DFT results

With PBEsol on r2SCAN geometries, we obtain for dissolved V in Re in P63/mmc (remark: the same calculation in r2SCAN missed its lab check on differences between solutes) an equilibrium activation energy for diffusion by the vacancy mechanism, relative to its most stable site of 4.93 eV.